Calculated properties

Pt2Al (I4/mmm) by optPBE-vdW => density of states N(E) averaged over approximately EF ± 0.4 eV 0.362 states/eV per atom, Hill shear modulus 53.64 GPa, aggregate Young's modulus Y (VRH) 147.2 GPa, single-crystal elastic constant C11 290.5 GPa, single-crystal elastic constant C12 115.4 GPa, single-crystal elastic constant C13 171.2 GPa
Ti3Ge (Pm-3n) by rSCAN => density of states N(E) averaged over approximately EF ± 0.4 eV 1.349 states/eV per atom
YNi2B2C (I4/mmm) by DFT-HSE06 => density of states N(E) averaged over approximately EF ± 0.4 eV 0.287 states/eV per atom
TiNi4 (No. 166) by mBEEF => density of states N(E) averaged over approximately EF ± 0.4 eV 1.082 states/eV per atom, spin polarization around the Fermi energy -43.33 %, maximum local spin moment 0.794 μ_B